Computed values

Cs1 F4 In1 K2 (Cm, monoclinic) was studied in SCAN (remark: doubtful: it includes the strain energy of another functional's geometry), where its energy of mixing from Cs3InF4 and K3InF4 in the R3m structure equals 36.18 meV/atom.